Crystal	Symmetry	Method	Remark	Result
triclinic C22H22CoN8O6S2	P-1, triclinic	r2SCAN+rVV10	-	K0 14 GPa
tetragonal Na2SrF4	I41/amd, tetragonal	DFT-r2SCAN	-	me* 0.57 m_0
cubic Ba2FePtO6	Fm-3m, cubic	r2SCAN+U	-	D(EF) 0.33 per eV per atom
tetragonal Sr4GeSe5	I4, tetragonal	DFT-HSE06	-	calculated smallest direct band-gap energy Eg,dir 3.26 eV; calculated Eg^SOC 2.97 eV
Ba3MgRh2O9	P63/mmc	DFT-r2SCAN	-	Ba-5d N(EF) per eV per Ba atom 0.040; Rh-4d N(EF) per eV per Rh atom 0.84; O-2p N(EF) per eV per O atom 0.22
AgInP2Se6	P-31c	r2SCAN+rVV10	-	first-order pressure coefficient of the electronic gap -3.7 meV/GPa; calculated dE_g/d ln V 0.09 eV; calculated change in the smallest direct energy gap per unit volumetric strain 0.55 eV; bulk modulus (K) 24.7 GPa
triclinic Zn4NiSe5	P1, triclinic	DFT-r2SCAN	-	mean Bader effective charge QB of Zn 0.82 e; mean Bader effective charge QB of Ni 0.70 e; mean Bader effective charge QB of Se -0.80 e
tetragonal SrPdCuP2	I-4m2, tetragonal	DFT-r2SCAN	-	palladium 4d occupation number per atom 9.3; Pd 4d-band center vs. EF (occupied states) -3.56 eV; copper 3d occupation number per atom 9.7; Cu 3d-band center vs. EF (occupied states) -3.27 eV; phosphorus 3p occupation number per atom 4.0; P 3p-band center vs. EF (occupied states) -4.18 eV
monoclinic Hf5TaC6	C2/m, monoclinic	DFT-r2SCAN	metallic, and in good metals electrons carry most of the heat	Wiedemann–Franz estimate of κe at T = 300 K 52 W m-1 K-1; ratio of bulk modulus to shear modulus 1.25; speed of sound (longitudinal) 6.47 km s⁻¹; transverse wave speed cT 4.03 km s⁻¹; mean acoustic wave velocity 4.44 km s⁻¹; θD 574 K; minimal lattice thermal conductivity (k_min) 1.5 W m-1 K-1
PbMn(PO4)2	C2/m	r2SCAN+U	-	stiffness matrix element C44 54.7 GPa; stiffness matrix element C55 44.4 GPa; stiffness matrix element C66 60.2 GPa; stiffness matrix element C15 -21.7 GPa; stiffness matrix element C25 -21.4 GPa; stiffness matrix element C35 -15.4 GPa
orthorhombic Fe3Rh4Zn	Pmmm, orthorhombic	DFT-r2SCAN	-	net magnetization 1.49 T; spin polarisation P(EF) -47 %
rhombohedral BaRhPd2Ga4	R-3m, rhombohedral	DFT-r2SCAN	-	nearest-neighbour bond length d(Pd–Ga) 2.60 Å; nearest-neighbour bond length d(Rh–Ga) 2.61 Å; nearest-neighbour bond length d(Ba–Ga) 3.37 Å
orthorhombic Sc4SnSbN	Cmcm, orthorhombic	DFT-r2SCAN	-	average atomic basin volume of scandium from Bader analysis 12.0 Å^3; average atomic basin volume of tin from Bader analysis 40.1 Å^3; average atomic basin volume of antimony from Bader analysis 39.7 Å^3; average atomic basin volume of nitrogen from Bader analysis 14.2 Å^3
monoclinic CaY2Se4	P2/m, monoclinic	r2SCAN+rVV10	-	me* 0.44 m_0
rhombohedral Hf6NS	R-3, rhombohedral	DFT-r2SCAN	-	Hf-5d N(EF) per eV per Hf atom 0.44; N-2p N(EF) per eV per N atom 0.063; S-3p N(EF) per eV per S atom 0.034
tetragonal Ca2Pt4Zn3Ge	P-4m2, tetragonal	DFT-r2SCAN	-	E_form -0.77 eV per atom